Computed values

Calculations on Sc3Co2Cu (space group P4/mmm) with r²SCAN yield a bare plasma frequency ωpl of 4.58 eV, a r.m.s. Fermi speed of 4.83 ×10⁵ m/s, a ρ0λ product of 12.6 ×10⁻¹⁶ Ω m², a lowest free-carrier plasma energy of 4.46 eV, a Drude plasma energy (maximum over directions) of 4.65 eV and an electrical resistivity times electron mean free path (ρ·λ) for transport along the best axis of 11.9 ×10⁻¹⁶ Ω m². With r²SCAN, we obtain for Au2 Mg3 Zr1 (space group Pmc21) a bare plasma frequency ωpl of 3.46 eV, a r.m.s. Fermi speed of 4.10 ×10⁵ m/s, a ρ0λ product of 18.2 ×10⁻¹⁶ Ω m², a lowest free-carrier plasma energy of 3.01 eV, a Drude plasma energy (maximum over directions) of 4.23 eV and an electrical resistivity times electron mean free path (ρ·λ) for transport along the best axis of 13.4 ×10⁻¹⁶ Ω m².